First-principles data

## LaRhSi2 (P21/m)
DFT (r2SCAN) results
formation enthalpy: -0.98 eV/atom

## YAg5Al2 (Immm)
DFT (r2SCAN) results
plasma energy ħω_p: 5.43 eV
Fermi velocity v_F (rms): 7.45 ×10⁵ m/s
product of resistivity and mean free path: 13.1 ×10⁻¹⁶ Ω m²
smallest intraband plasma frequency: 4.84 eV
plasma frequency along the direction where it is highest: 6.00 eV
resistivity scaling figure of merit ρλ for the best axis: 11.2 ×10⁻¹⁶ Ω m²

## Co2Ta9S6 (P-62m)
DFT (r2SCAN) results
C_abs/V of a small sphere in water (400–700 nm): 12 μm²/μm³
C_abs/V of a small sphere in water (700–1350 nm): 4.0 μm²/μm³

## Ba2Zn3Bi4 (Cmce)
r²SCAN+rVV10 results
avg. Bader charge (Ba): 1.22 e
avg. Bader charge (Zn): 0.13 e
avg. Bader charge (Bi): -0.71 e

## K2PO2N (Cmcm)
DFT (r2SCAN) results
electron effective mass m_n* (density of states): 0.53 m0
effective density of states at the conduction band edge at room temperature: 9.5e+18 cm^-3
ΔE to next CB: 1.42 eV
hole mass: 1.0 m0
m_h* (DOS): 3.3 m0
effective density of states at the valence band edge at room temperature: 1.5e+20 cm^-3

## PaHg (P-6m2)
DFT (r2SCAN) results
C_abs/V of a small sphere in water (400–700 nm): 13 μm²/μm³
C_abs/V of a small sphere in water (700–1350 nm): 3.3 μm²/μm³

## LiUGeO5 (C2/c)
r²SCAN+U results
energy above the hull (EAH): 43 meV per atom
density: 5.97 g/cc

## Cs2Li3AlO4 (Ibam)
DFT (r2SCAN) results
m_e* along b: 0.61 m0
conduction-band effective mass along a: 0.64 m0
electron effective mass along the c axis: 1.1 m0